Fe2Co2PtNi [#99], biaxially strained by +2.4% in the (001) plane | PBE | cell length a 2.938 angstrom | c lattice constant 8.547 angstrom | ρ_calc 10.88 g/cc | mean distance to the closest neighbouring atom 2.472 angstrom | minimum distance from Fe to its nearest neighbors 2.412 angstrom | d_max from Fe to its first coordination shell 2.508 angstrom